With rev-vdW-DF2//r²SCAN+rVV10, we obtain for the reaction Mg* + GeCl4(g) → [1 Ge in Mg's place, with 2 Cl adsorbed]* + MgCl2(g) at a top Mg atom (originally bonded to 5 O) on clean MgO(100) (lateral cell area of 1.41 nm²) (remark: not checked against measurements) a reaction energy ΔE of the surface conversion of 0.60 eV.
Calculations on the etch step (*N)2(*NH)SnF + HF(g) + H2O(g) → (*N)2SnF2···*NH2 + H2O(g) (HF adding across the Sn-N back bond (to *NH), with H2O as the proton's relay; Sn in place of the reacting Si atom) on β-Si<sub>3</sub>N<sub>4</sub>(0001) slab capped with 6.0 NH<sub>2</sub>/nm² and 6.0 NH/nm² (periodic slab with a lateral area of 1.50 nm²) with transition-state theory on rev-vdW-DF2//r²SCAN+rVV10 (remark: r2SCAN+rVV10 missed its lab check on barriers; a lower path may exist) yield a base-10 logarithm of the first-order rate constant in s⁻¹ for reaction of the adsorbed reactant at 25 °C of -3.6, a base-10 logarithm of the first-order rate constant in s⁻¹ for reaction of the adsorbed reactant at 250 °C of 2.9 and a base-10 logarithm of the first-order rate constant in s⁻¹ for reaction of the adsorbed reactant at 600 °C of 6.3.
Calculations on adsorbed CCHC on Al-terminated Al<sub>3</sub>Ta(110) with rev-vdW-DF2 (remark: this method missed its lab check) yield an E<sub>form</sub> using CH<sub>4</sub> gas and H<sub>2</sub> gas as references of 4.40 eV.
Calculations on the reaction CpH* → (Cp)* + H* on Al/Rh-terminated RhAl(110) with r²SCAN+rVV10//rev-vdW-DF2 (remark: not checked against measurements) yield a reaction energy with each species adsorbed separately of 0.06 eV.
With HSE06 ΔSCF on r²SCAN+rVV10 geometries, we obtain for a Cl atom (bonded to Zr, and to Hf of the surface; Cl-Zr 2.66 Å, Cl-surface Hf 2.68 Å) of intact adsorbed ZrCl4 on a-HfO<sub>2</sub> with OH coverage of 6.7 nm⁻² (adsorption density 0.84 nm⁻²) (remark: not checked against measurements; one small patch, and a learned potential made the glass; a bond of the surface opens) a Cl 2p3/2 binding energy shift relative to Cl bonded to Zr in gas-phase ZrCl<sub>4</sub> of -2.96 eV.
With RPBE//r²SCAN+rVV10, we obtain for the removal of one surface atom as H2O(g) on originally bare (0001) face of alpha-Al<sub>2</sub>O<sub>3</sub> after uptake of 5.1 HCl molecules per square nanometer (lateral cell area of 1.37 nm²) (remark: not checked against measurements; an upper bound) a minimum removal energy over the sites sampled, any ligands coming from the surface of 1.46 eV.
Calculations on the oxidative addition Ir(CH<sub>2</sub>CHCH<sub>2</sub>)(CO)<sub>3</sub>(g) + Si<sub>2</sub>H<sub>6</sub>(g) → Ir(CH<sub>2</sub>CHCH<sub>2</sub>)(SiH<sub>3</sub>)<sub>2</sub>(CO)<sub>3</sub>(g) with ωB97M-V//ωB97X-D3(BJ) (remark: this method missed its lab check on activation energies; part of the path wasn't followed, so the barrier may be higher) yield an enthalpic barrier at 298 K from infinitely separated reactants along the singlet reaction path of 66.9 kJ/mol.
With PBE0-D3(BJ)//ωB97X-D3(BJ), we obtain for gaseous MoF2⁻ (sextet, anion of: molybdenum difluoride) (remark: the doublet is spin-contaminated, so the true gap may differ much; a ground state's spin is unsure) a doublet–sextet electronic energy gap, E(doublet) − E(sextet) of 0.89 eV.
With scalar-relativistic r²SCAN, we obtain for an isolated pair of neutral Ar and Zr atoms (lowest electronic state found, spin-unrestricted) a number of unpaired electrons (n<sub>α</sub> − n<sub>β</sub>) at r = 2.4 Å of 4, a number of unpaired electrons (n<sub>α</sub> − n<sub>β</sub>) at r = 2.6 Å of 4, a number of unpaired electrons (n<sub>α</sub> − n<sub>β</sub>) at r = 2.8 Å of 4 and a number of unpaired electrons (n<sub>α</sub> − n<sub>β</sub>) at r = 3 Å of 4.
With DFT-r2SCAN, we obtain for monoclinic HfO<sub>2</sub>, space group P21/c, doped with barium (3.12% of cation sites) and containing 1.56% compensating oxygen vacancies (lattice-matched to the polar phase's (001) plane under -1% biaxial strain, own minimum-energy orientation, cation disorder from a single Hf<sub>31</sub>BaO<sub>63</sub> SQS) (remark: not checked against measurements) an average low-frequency dielectric constant at constant strain of 17.5, an out-of-plane static permittivity at fixed strain, long axis along the film normal and twofold axis in plane of 15.3, an average high-frequency dielectric constant ε<sub>∞</sub> of 4.57, a lowest principal static κ at fixed strain of 14.7, an intermediate principal component of the static permittivity tensor (clamped) of 18.9 and a largest principal low-frequency dielectric constant, clamped (fixed strain) of 19.0.
Calculations on a vacancy on the O sublattice in cubic yttrium(III) oxide (ground-state structure at each charge state q) with DFT-HSE06 (remark: the supercell may bias an open shell's anisotropy; not checked against measurements) yield a Fermi level above E<sub>V</sub> at which the stable charge state changes between +2 and +1, for a hydrostatic volume change of -1.5% of 3.020 eV, a Fermi level above E<sub>V</sub> at which the stable charge state changes between +2 and +1, for a hydrostatic volume change of +1.5% of 3.088 eV, a (+2/+1) transition level above the valence band maximum under -2% biaxial (001) in-plane strain, for the lowest-energy orientation of 3.000 eV, a (+2/+1) transition level above the valence band maximum under +2% biaxial (001) in-plane strain, for the lowest-energy orientation of 3.064 eV, a (+2/+1) charge transition level above the VBM at -1% strain under uniaxial stress along [110], most favorable defect orientation of 3.055 eV and a (+2/+1) charge transition level above the VBM at +1% strain under uniaxial stress along [110], most favorable defect orientation of 3.069 eV.
Calculations on the reaction Mo(CH3C(CH2)(CH3)N)((CH3)3CN)(N(CH3)2)2* → Mo((CH3)3CN)(N(CH3)2)2* + CH3C(CH2)(CH3)N* on Mo(111) with r²SCAN+rVV10//rev-vdW-DF2 (remark: the same calculation in rev-vdW-DF2 missed its lab check; further bonds break past the saddle) yield an intrinsic activation energy of the surface step, from the adsorbed reactant of 0.28 eV.
Calculations on S in an interstitial position in scandium trialuminide (Al<sub>3</sub>Sc) (Pm-3m, No. 221) (in 1 bar H<sub>2</sub>S + 1 bar H<sub>2</sub>, provided no compound precipitates) with RPBE on rescaled r²SCAN geometries (remark: not checked against measurements) yield a common logarithm of the equilibrium S-to-host atom ratio in solid solution at 100 °C of -33.7, a common logarithm of the equilibrium S-to-host atom ratio in solid solution at 400 °C of -19.5 and a common logarithm of the equilibrium S-to-host atom ratio in solid solution at 800 °C of -12.7.
Calculations on Cu (Fm-3m) (in shear on (001) along [110], other stresses relaxed) with RPBE (remark: the same calculation in r2SCAN missed its lab check; in r2SCAN an instability sets in before the peak) yield an ideal shear strength (first maximum of the true stress) of 8.21 GPa.
With r²SCAN-D4//PBE0-D3(BJ), we obtain for the gas-phase reaction ZnMe(OH) → Zn(OH) + Me (remark: the same calculation in ωB97M-V missed its lab check) a bond dissociation energy at 298 K (as an enthalpy) of 297.4 kJ/mol.
Calculations on an interstitial O2 molecule in amorphous In-Ga-Zn oxide (In:Ga:Zn = 1:3:2) (at a site beside a void where it rests at charge 0 as a triplet O2 molecule, with O bonded to no metal, and O bonded to no metal) with DFT-HSE06 (remark: a learned potential made the glass; not checked against measurements, and a related check on crystals missed; one site in one model) yield a (0/2-) CTL below the CBM of 0.49 eV, a (0/-) CTL below the CBM of 0.64 eV and a (-/2-) CTL below the CBM of 0.35 eV.